First-principles data

* BaCu2In (#194), (10-10) slab, 7.8 Å film: LDA (remark: doubtful: it includes the strain energy of another functional's geometry) surface energy 1.0 J/m²